First-principles data

With PBEsol ΔSCF on HSE06 geometries, we obtain for a Ga atom (bonded to 4 O at 1.85 to 1.87 Å; 3.8 Å from the defect's centre; 1.8 Å into the amorphous InGaZn4O7 from the interface) at an O vacancy with added 2 H (charge +4; 2.0 Å into the amorphous InGaZn4O7 from the interface) in a stack of amorphous HfO₂ on an amorphous InGaZn₄O₇ substrate (remark: atoms' shifts narrowly missed their lab check; one small model of the interface; includes a wider rearrangement of the stack; the passivant doesn't stay bonded at the defect) a core-level Ga 2p binding-energy shift (relative to the same atom without the defect) of 0.90 eV, an initial-state part of the Ga 2p shift (relative to the same atom without the defect) of 1.00 eV and a final-state (screening) part of the Ga 2p shift (relative to the same atom without the defect) of -0.10 eV.
With r2SCAN ΔSCF on HSE06 geometries, we obtain for a Ga atom (bonded to 3 N at 1.91 to 1.93 Å and 1 Cl at 2.46 Å; bonded to the added Cl; 0.8 Å into the GaN from the interface at the Ga face (0001) of GaN) at a Ga dangling bond (backed by three N) with added Cl (charge 0; 0.1 Å into the amorphous SiO2 from the interface at the Ga face (0001) of GaN) in a stack of SiO2 on the polar faces of GaN (remark: atoms' shifts narrowly missed their lab check; one small model of the interface) a core-level Ga 2p binding-energy shift (relative to the mean line inside the GaN without the defect) of 0.64 eV.
Calculations on As(Ga)–As(Ga) in ZB GaAs (charge +2, atom: Ga with 4 As at 2.42 to 2.50 Å, 4.1 Å from the defect) with PBEsol ΔSCF on r2SCAN geometries (remark: such values missed their lab check, which had only other elements; one k-point can split like atoms by about 0.3 eV) yield a core-level Ga 2p binding-energy shift (relative to the perfect crystal) of 0.57 eV.
Calculations on V(P) in zinc-blende GaP (space group F-43m) (charge +3, atom: Ga with 3 P at 2.29 Å, 2.9 Å from the defect) with r2SCAN ΔSCF (remark: such values missed their lab check, which had only other elements; one k-point can split like atoms by about 0.3 eV; less sure, as charge may have moved towards the hole) yield a core-level Ga 2p binding-energy shift (relative to the perfect crystal) of 1.40 eV and a final-state (screening) part of the Ga 2p shift (relative to the perfect crystal) of -0.06 eV.
Calculations on a Ga atom (with a share of the trapped electrons; neighbours O at 1.86, 1.90 and 1.92 Å; nearest metal Ga at 2.55 Å; 1.46 Å from the defect) at an O vacancy (charge 0; the missing O was bonded to 2 Ga and 1 Zn; nearest metals Ga at 1.5 Å, Ga at 1.5 Å, Zn at 2.1 Å, Zn at 3.0 Å and Zn at 3.4 Å) in amorphous Ga-Zn oxide (Ga:Zn = 1:5) with LAK ΔSCF on r2SCAN geometries (remark: not checked against measurements; a learned potential made the glass) yield a core-level Ga 2p binding-energy shift (relative to its element's mean in the defect-free film) of -0.13 eV.
Calculations on a Ga atom (with a share of the trapped electrons; neighbours O at 1.85, 1.89 and 2.01 Å; nearest metal Ga at 2.41 Å; 2.44 Å from the defect) at interstitial H (charge -1; as a hydroxyl; nearest metals Ga at 2.4 Å, Ga at 2.5 Å, Ga at 2.6 Å, Ga at 3.1 Å and Ga at 3.2 Å) in a-GaZnO (Ga:Zn = 5:1) with r2SCAN ΔSCF (remark: not checked against measurements; a learned potential made the glass; metals trap two of the electrons; includes a lasting rearrangement of the glass; without the cell's charged background, about 0.2 eV higher per unit of positive charge) yield a core-level Ga 2p binding-energy shift (relative to its element's mean in the defect-free film) of -0.26 eV.
With LAK ΔSCF on r2SCAN geometries, we obtain for the nearest metal to an H on metal at interstitial H (charge -1) in amorphous In-Ga-Zn-O (In:Ga:Zn = 1:4:1) (remark: not checked against measurements; a learned potential made the glass; without the cell's charged background, about 0.2 eV higher per unit of positive charge; some sites include a lasting rearrangement of the glass; most sites probably have a lower form) a core-level Ga 2p binding-energy shift (relative to its element's mean in the defect-free film, mean over 21 sites where that is Ga) of -0.34 eV, a core-level Ga 2p binding-energy shift (relative to its element's mean in the defect-free film, lowest of 21 sites where that is Ga) of -0.95 eV, a core-level Ga 2p binding-energy shift (relative to its element's mean in the defect-free film, highest of 21 sites where that is Ga) of 0.19 eV, a core-level Ga 2p binding-energy shift (relative to its element's mean in the defect-free film, mean over the 7 sites where it's bonded to 3 O and 1 H) of -0.26 eV, a core-level Ga 2p binding-energy shift (relative to its element's mean in the defect-free film, mean over the 10 sites where it's bonded to 4 O and 1 H) of -0.36 eV and a core-level Ga 2p binding-energy shift (relative to its element's mean in the defect-free film, mean over the 4 sites where it's bonded to 5 O and 1 H) of -0.40 eV.
With PBEsol ΔSCF on HSE06 geometries, we obtain for a Ga atom (bonded to 4 O at 1.81 to 1.86 Å; 3.4 Å from the defect's centre; 0.2 Å into the amorphous In3GaZn2O8 from the interface) at an O vacancy with added NH (charge +6; 0.6 Å into the amorphous In3GaZn2O8 from the interface) in a stack of amorphous Al₂O₃ on an amorphous In₃GaZn₂O₈ substrate (remark: atoms' shifts narrowly missed their lab check; one small model of the interface; includes a wider rearrangement of the stack; an unsure alignment; atoms move off their sites; the passivant doesn't stay bonded at the defect) a core-level Ga 2p binding-energy shift (relative to the same atom without the defect) of 0.61 eV, an initial-state part of the Ga 2p shift (relative to the same atom without the defect) of 0.63 eV and a final-state (screening) part of the Ga 2p shift (relative to the same atom without the defect) of -0.02 eV.
Calculations on a Ga atom (bonded to 3 N at 1.90 to 1.94 Å and 1 S at 2.25 Å; bonded to the added S; 1.6 Å into the GaN from the interface at the N face (000-1) of GaN) at an N dangling bond (backed by three Ga) with S in place of the N (charge 0; 0.6 Å into the GaN from the interface at the N face (000-1) of GaN) in a stack of Al₂SiO₅/GaN(0001) interface with r2SCAN ΔSCF on HSE06 geometries (remark: atoms' shifts narrowly missed their lab check; one small model of the interface) yield a core-level Ga 2p binding-energy shift (relative to the same atom without the defect) of 0.02 eV.
With r2SCAN ΔSCF, we obtain for a Ga atom (with a share of the trapped electrons; neighbours O at 1.87, 1.87 and 1.88 Å; nearest metal In at 2.66 Å; 1.64 Å from the defect) at an O vacancy (charge 0; the missing O was bonded to 2 In and 2 Ga; nearest metals Ga at 1.6 Å, In at 1.8 Å, In at 2.5 Å, Ga at 2.8 Å and Zn at 2.9 Å) in amorphous In-Ga-Zn-O (In:Ga:Zn = 2:3:1) (remark: not checked against measurements; a learned potential made the glass) a core-level Ga 2p binding-energy shift (relative to its element's mean in the defect-free film) of -0.22 eV.
Calculations on a Ga atom (neighbours O at 1.88, 1.90, 1.98, 1.99 and 2.08 Å; nearest metal Ga at 2.95 Å; 2.54 Å from the defect) at interstitial H (charge +1; as a hydroxyl; nearest metals Ga at 2.5 Å, Ga at 2.5 Å, Ga at 3.3 Å, Zn at 3.4 Å and Ga at 3.5 Å) in amorphous In-Ga-Zn-O (In:Ga:Zn = 1:3:2) with r2SCAN ΔSCF (remark: not checked against measurements; a learned potential made the glass; without the cell's charged background, about 0.2 eV higher per unit of positive charge) yield a core-level Ga 2p binding-energy shift (relative to its element's mean in the defect-free film) of 0.72 eV.
Calculations on a Ga atom (with a share of the trapped electrons; neighbours O at 1.90, 1.91 and 1.94 Å; nearest metal Zn at 2.44 Å; 2.34 Å from the defect) at interstitial H (charge -1; as a hydroxyl; nearest metals Ga at 2.3 Å, Ga at 2.5 Å, Ga at 2.5 Å, Zn at 3.0 Å and Zn at 3.5 Å) in amorphous Ga-Zn oxide (Ga:Zn = 1:2) with r2SCAN ΔSCF (remark: not checked against measurements; a learned potential made the glass; metals trap two of the electrons, and in HSE06 such forms are almost never as stable as charge +1; without the cell's charged background, about 0.2 eV higher per unit of positive charge) yield a core-level Ga 2p binding-energy shift (relative to its element's mean in the defect-free film) of -0.78 eV.
Calculations on a Ga atom (neighbours O at 1.86, 1.88, 1.94 and 2.10 Å; H at 1.63 Å; nearest metal Zn at 3.12 Å; 1.63 Å from the defect) at an O vacancy holding one H (charge +1; as H on metal; the missing O was bonded to 1 In, 2 Ga and 1 Zn; nearest metals Ga at 1.8 Å, In at 2.0 Å, Ga at 2.6 Å, Zn at 3.1 Å and Ga at 3.2 Å) in amorphous In-Ga-Zn oxide (In:Ga:Zn = 3:2:1) with r2SCAN ΔSCF (remark: not checked against measurements; a learned potential made the glass; without the cell's charged background, about 0.2 eV higher per unit of positive charge) yield a core-level Ga 2p binding-energy shift (relative to its element's mean in the defect-free film) of 0.00 eV.
With HSE06 ΔSCF, we obtain for a Ga atom (bonded to 3 O at 1.93 to 2.13 Å; 1.5 Å from the defect's centre; 3.8 Å into the β-Ga2O3 from the interface) at an O vacancy (charge 0; 3.1 Å into the β-Ga2O3 from the interface) in a stack of a-Al₂O₃/β-Ga₂O₃(-201) (remark: atoms' shifts narrowly missed their lab check; one small model of the interface; the glass has partly ordered) a core-level Ga 2p binding-energy shift (relative to the same atom without the defect) of -0.97 eV.
With PBEsol ΔSCF on HSE06 geometries, we obtain for a Ga atom (bonded to 4 N at 1.84 to 1.96 Å; 1.8 Å from the defect's centre; 1.5 Å into the GaN from the interface at the N face (000-1) of GaN) at an N dangling bond (backed by three Ga) (charge -1; 0.9 Å into the GaN from the interface at the N face (000-1) of GaN) in a stack of polar-oriented GaN with Si₃N₄ overlayers (remark: atoms' shifts narrowly missed their lab check; one small model of the interface) a core-level Ga 2p binding-energy shift (relative to the same atom without the defect) of -0.90 eV, an initial-state part of the Ga 2p shift (relative to the same atom without the defect) of -0.86 eV and a final-state (screening) part of the Ga 2p shift (relative to the same atom without the defect) of -0.04 eV.
With HSE06 ΔSCF on r2SCAN geometries, we obtain for Si on Sb's site next to a vacancy of Sb in zinc-blende GaSb (space group F-43m) (charge 0, atom: Ga with 1 Si at 2.39 Å and 2 Sb at 2.64 Å, 2.4 Å from the defect) (remark: such values missed their lab check, which had only other elements; one k-point can split like atoms by about 0.3 eV) a core-level Ga 2p binding-energy shift (relative to the perfect crystal) of 0.31 eV.
With r2SCAN ΔSCF, we obtain for a Ga atom (neighbours O at 1.84, 1.86, 1.88 and 1.91 Å; nearest metal In at 2.94 Å; 2.38 Å from the defect) at interstitial H (charge +1; as a hydroxyl; nearest metals Ga at 2.4 Å, Ga at 2.5 Å, In at 2.5 Å, Ga at 2.6 Å and In at 2.8 Å) in amorphous In-Ga oxide (In:Ga = 1:2) (remark: not checked against measurements; a learned potential made the glass; without the cell's charged background, about 0.2 eV higher per unit of positive charge) a core-level Ga 2p binding-energy shift (relative to its element's mean in the defect-free film) of 0.57 eV.